Calculated properties

Ag$_{2}$HgGeSe$_{2}$S$_{2}$ (Fmm2), mobile electrons by r²SCAN+SOC (remark: The undoped crystal's own electrons and holes change the coefficient by 10 μV/K or more up to 10¹⁸ per cm³ at 600 K and up to 10¹⁹ at 900 K, and the second set's often at heavier doping and lower temperature too. Those values hang on the gap, and on giving electrons and holes the same relaxation time. r2SCAN usually makes a gap too narrow. HSE06 gives these bands a gap of 0.82 eV) => thermopower at 600 K for a doping level of 1e+18 cm⁻³ -146 μV K⁻¹, thermopower at 600 K for a doping level of 1e+19 cm⁻³ -114 μV K⁻¹, thermopower at 600 K for a doping level of 1e+20 cm⁻³ -52 μV K⁻¹
Mg$_{2}$TiGeN$_{4}$ (Pmn2$_{1}$), positive charge carriers (holes) by HSE06+SOC => thermopower at 600 K for a doping level of 1e+18 cm⁻³ 730 μV K⁻¹, thermopower at 600 K for a doping level of 1e+19 cm⁻³ 532 μV K⁻¹, thermopower at 600 K for a doping level of 1e+20 cm⁻³ 336 μV K⁻¹, thermopower at 600 K for a doping level of 1e+21 cm⁻³ 164 μV K⁻¹
ThAs2 (Pnma), holes by HSE06+SOC => thermopower at 600 K for a doping level of 1e+18 cm⁻³ 35 μV K⁻¹, thermopower at 600 K for a doping level of 1e+19 cm⁻³ 38 μV K⁻¹, thermopower at 600 K for a doping level of 1e+20 cm⁻³ 57 μV K⁻¹, thermopower at 600 K for a doping level of 1e+21 cm⁻³ 45 μV K⁻¹
Ca2P2Se6 (P21/c), electrons by r²SCAN+SOC => thermopower at 600 K for a doping level of 1e+18 cm⁻³ -711 μV K⁻¹, thermopower at 600 K for a doping level of 1e+19 cm⁻³ -512 μV K⁻¹, thermopower at 600 K for a doping level of 1e+20 cm⁻³ -317 μV K⁻¹, thermopower at 600 K for a doping level of 1e+21 cm⁻³ -134 μV K⁻¹
SrBiCuOSe$_{2}$ (P2$_{1}$/m), mobile electrons by r²SCAN+SOC (remark: The undoped crystal's own electrons and holes change the coefficient by 10 μV/K or more up to 10¹⁹ per cm³ at 900 K, and the second set's often at heavier doping and lower temperature too. Those values hang on the gap, and on giving electrons and holes the same relaxation time. r2SCAN usually makes a gap too narrow. HSE06 gives these bands a gap of 1.40 eV) => thermopower at 600 K for a doping level of 1e+18 cm⁻³ -596 μV K⁻¹, thermopower at 600 K for a doping level of 1e+19 cm⁻³ -401 μV K⁻¹, thermopower at 600 K for a doping level of 1e+20 cm⁻³ -203 μV K⁻¹, thermopower at 600 K for a doping level of 1e+21 cm⁻³ -24 μV K⁻¹
Ba$_{2}$DySbO$_{6}$ (Fm-3m), positive charge carriers (holes) by HSE06 hybrid DFT => thermopower at 600 K for a doping level of 1e+18 cm⁻³ 813 μV K⁻¹, thermopower at 600 K for a doping level of 1e+19 cm⁻³ 615 μV K⁻¹, thermopower at 600 K for a doping level of 1e+20 cm⁻³ 417 μV K⁻¹, thermopower at 600 K for a doping level of 1e+21 cm⁻³ 220 μV K⁻¹
C2H9NO6P2 (P-1), electrons by r²SCAN+SOC => thermopower at 600 K for a doping level of 1e+18 cm⁻³ -549 μV K⁻¹, thermopower at 600 K for a doping level of 1e+19 cm⁻³ -352 μV K⁻¹, thermopower at 600 K for a doping level of 1e+20 cm⁻³ -167 μV K⁻¹, thermopower at 600 K for a doping level of 1e+21 cm⁻³ -42 μV K⁻¹
Ag$_{2}$CrO$_{4}$ (Fd-3m), positive charge carriers (holes) by r²SCAN+SOC (remark: The undoped crystal's own electrons and holes change the coefficient by 10 μV/K or more up to 10¹⁸ per cm³ at 900 K, and the second set's often at heavier doping and lower temperature too. Those values hang on the gap, and on giving electrons and holes the same relaxation time. r2SCAN usually makes a gap too narrow. HSE06 gives these bands a gap of 2.42 eV) => thermopower at 600 K for a doping level of 1e+18 cm⁻³ 750 μV K⁻¹, thermopower at 600 K for a doping level of 1e+19 cm⁻³ 552 μV K⁻¹, thermopower at 600 K for a doping level of 1e+20 cm⁻³ 358 μV K⁻¹, thermopower at 600 K for a doping level of 1e+21 cm⁻³ 186 μV K⁻¹
Sr$_{5}$Nb$_{4}$O$_{15}$ (P-3m1), positive charge carriers (holes) by HSE06+SOC => thermopower at 600 K for a doping level of 1e+18 cm⁻³ 743 μV K⁻¹, thermopower at 600 K for a doping level of 1e+19 cm⁻³ 545 μV K⁻¹, thermopower at 600 K for a doping level of 1e+20 cm⁻³ 352 μV K⁻¹, thermopower at 600 K for a doping level of 1e+21 cm⁻³ 183 μV K⁻¹
PbS2 (I4/mcm), holes by r²SCAN+SOC (remark: The undoped crystal's own electrons and holes change the coefficient by 10 μV/K or more up to 10¹⁸ per cm³ at 300 K, up to 10¹⁹ at 600 K and up to 10¹⁹ at 900 K, and the second set's often at heavier doping and lower temperature too. Those values, of which some even have their sign reversed, hang on the gap, and on giving electrons and holes the same relaxation time. r2SCAN usually makes a gap too narrow. HSE06 gives these bands a gap of 0.25 eV) => thermopower at 600 K for a doping level of 1e+18 cm⁻³ -33 μV K⁻¹, thermopower at 600 K for a doping level of 1e+19 cm⁻³ 68 μV K⁻¹, thermopower at 600 K for a doping level of 1e+20 cm⁻³ 74 μV K⁻¹
Ba$_{3}$In$_{2}$O$_{5}$Te (P4/mmm), positive charge carriers (holes) by r²SCAN+SOC (remark: The undoped crystal's own electrons and holes change the coefficient by 10 μV/K or more up to 10¹⁹ per cm³ at 300 K, up to 10²⁰ at 600 K and up to 10²⁰ at 900 K, and the second set's often at heavier doping and lower temperature too. Those values, of which some even have their sign reversed, hang on the gap, and on giving electrons and holes the same relaxation time. r2SCAN usually makes a gap too narrow. HSE06 gives these bands a gap of 0.42 eV) => thermopower at 600 K for a doping level of 1e+18 cm⁻³ -61 μV K⁻¹, thermopower at 600 K for a doping level of 1e+19 cm⁻³ -23 μV K⁻¹, thermopower at 600 K for a doping level of 1e+20 cm⁻³ 155 μV K⁻¹, thermopower at 600 K for a doping level of 1e+21 cm⁻³ 105 μV K⁻¹
La$_{3}$Mg$_{2}$Sb$_{3}$O$_{14}$ (R-3m), mobile electrons by HSE06+SOC => thermopower at 600 K for a doping level of 1e+18 cm⁻³ -468 μV K⁻¹, thermopower at 600 K for a doping level of 1e+19 cm⁻³ -274 μV K⁻¹, thermopower at 600 K for a doping level of 1e+20 cm⁻³ -107 μV K⁻¹